DFT results

| Formula | Space group | System | Theory | Remark | Result |
|---|---|---|---|---|---|
| uncovered amorphous HfO$_2$ surface | - | reaction Hf(CH3COO)3* + CH3COOH(g) → Hf(CH3COO)4* + H* (on O) at a top Hf atom (originally bonded to 5 O), lateral cell area of 1.19 nm² | ωB97M-V//r²SCAN+rVV10 | not checked against measurements; a state may be metastable; crowded by its periodic images; one patch of a glass that a learned potential made | ΔE$_{rxn}$ for the ligand-uptake step -1.14 eV |
| gas-phase protolysis Ir(MeCp)(chd) + CH3OH → Ir(CH3O)(chd) + MeCpH | - | MeCpH: 1-methylcyclopentadiene, chd: 1,3-cyclohexadiene | r²SCAN-D4//ωB97X-D3(BJ) | the same calculation in ωB97M-V missed its lab check on activation energies; the saddle lies below the separated products | ΔH‡(298 K) relative to separated reactants on the singlet surface 104.6 kJ/mol |
| the reaction MoI* → Mo* + I* on Si-terminated tetragonal MoSi2(112) | - | - | RPBE//rev-vdW-DF2 | this method puts whole depositions too far uphill | Δ$_r$E for separately adsorbed species 0.73 eV |
| Cl-covered Si$_{0.75}$Ge$_{0.25}$(001)-(2×1) under −1.0% epitaxial strain, commensurate with Si | - | reaction H2(g) + Cl* → H* + HCl(g) (exchange with a surface group; the two bonds swap partners) at a surface Si atom, 2.36 nm² slab cell | transition-state theory on rev-vdW-DF2//r²SCAN+rVV10 | not checked against measurements; one random arrangement of the alloy | log10 of the rate in s⁻¹ per unoccupied site for gas-phase reactant at 1 Torr crossing the barrier at 400 °C -10.2; log10 of the rate in s⁻¹ per unoccupied site for gas-phase reactant at 1 Torr crossing the barrier at 600 °C -6.9; log10 of the rate in s⁻¹ per unoccupied site for gas-phase reactant at 1 Torr crossing the barrier at 800 °C -4.8; log10 of the rate in s⁻¹ per unoccupied site for gas-phase reactant at 1 Torr crossing the barrier at 1000 °C -3.3 |
| clean RuAl(110) slab | - | C atom (in C10H8Co; bonded to H, 2 C and Co; one of 8 alike) of reacted CoCp2 (split into C10H8Co (on Ru) and 2 × H (on Ru)), θ = 1.00 nm⁻² | r²SCAN on r²SCAN+rVV10 geometries | other products may be lower | initial-state Bader charge of C (no core hole) -0.12 e; atoms-in-molecules (AIM) charge on C with the core vacancy present and its charge counted -1.21 e; core-hole-induced increase in the adsorbate's Bader electron count (overestimates CT) 0.74; full span of initial-state C 1s XPS shifts within the set of like atoms (highest − lowest) 0.20 eV |
| amorphous Si$_3$N$_4$ film surface with NH$_2$ and NH site densities of 4.3 and 4.3 nm⁻², respectively | - | reaction N-H* + Hf(MeCp)2Me2 → N-Hf(MeCp)2Me* + CH4 (Hf(MeCp)2Me2 = dimethylbis(methylcyclopentadienyl)hafnium), 2.33 nm² surface unit cell, gas-phase pressure of 10 Pa | transition-state theory on ωB97M-V//r²SCAN+rVV10 | not checked against measurements; its edge-sharing tetrahedra may be unusually reactive; one patch of a glass that a learned potential made; the slab has a lower form | Arrhenius-form activation energy for release of the gaseous product from the surface at 250 °C 0.11 eV; lg(k$_{des}$/s⁻¹) for gaseous product desorption, T = 250 °C 12.4 |
| RhAl | Pm-3m, #221 | hydrogen interstitial migration, at the highest-energy saddle point for 3D diffusion, H coordinated by 3 Rh and 2 Al | r²SCAN | - | lower vibrational energy ħω of H perpendicular to the migration path (host atoms fixed) 181 meV; energy ħω of the higher of the two H modes transverse to the diffusion path (frozen lattice) 200 meV |
| a-HfO$_2$/a-Al$_2$O$_3$ stack | - | Hf atom (bonded to 6 O at 1.93 to 2.79 Å; 2.5 Å from the defect's centre; 1.1 Å into the amorphous HfO2 from the interface) at an O vacancy (charge +2; 1.0 Å into the amorphous Al2O3 from the interface) in a stack | HSE06 ΔSCF | atoms' shifts narrowly missed their lab check; one small model of the interface; includes a wider rearrangement of the stack; the frozen core made Hf's shifts 21% too large in test molecules | Hf 4f chemical shift from the average binding energy in the bulk-like region of the amorphous HfO$_2$ in the absence of the defect 0.45 eV |
| rock-salt AlN co-doped with 25 at.% Zn and 12.5 at.% V (cation basis) | - | fully relaxed Al$_{30}$Zn$_{12}$V$_6$N$_{48}$ supercell, one special quasi-random structure | GGA-PBEsol | the same calculation in r2SCAN+rVV10 missed its lab check | total energy relative to the wurtzite structure 265.1 meV per formula unit |
| bixbyite In$_2$O$_3$ | - | oxygen self-interstitial, charge +2, C1 symmetry, local vibrational mode: the 2nd highest of 2, an asymmetric O-O-O stretch | r²SCAN | its lab check passed, but had no case like this | vibrational frequency in the harmonic approximation 773 cm⁻¹; harmonic vibrational frequency with ¹⁸O substituted for ¹⁶O at the defect O atom 749 cm⁻¹ |
| (0001)-oriented α-Al$_2$O$_3$ with a hydroxylated surface (15.3 bridging OH sites/nm²) | - | band of the antisymmetric Mo-F stretch of F bonded to Mo (4 modes per cell) at the reacting site before the step O-MoF5* + H2O → O-MoF4(OH)* + HF (earlier: MoF6 binds at O-H and loses F as HF), lateral cell size 1.4 nm² | r²SCAN+rVV10 | such values missed their lab check in r2SCAN+rVV10; less sure, as it couples to atoms that were held | harmonic freq. (intensity-weighted avg.) 616 cm⁻¹; harmonic wavenumber after deuteration (H → D) 611 cm⁻¹ |
| amorphous Ta$_2$O$_5$ with OH (rearranged, 3.1 HF adsorbed per nm²) | - | lateral cell area of 1.27 nm² | r²SCAN+rVV10 | one patch of a glass that a learned potential made | mean Bader charge before modification of surface O bonded to 1 H of the added atoms -1.19 e; average Bader charge on surface O atoms with 1 added H, after surface modification -1.23 e; mean O–Ta back-bond length before modification, for back bonds that stay intact, surface O bonded to 1 of the added H 1.948 Å; avg. O-Ta back bond length, modified surface, intact bonds, surface O with 1 added H 2.108 Å |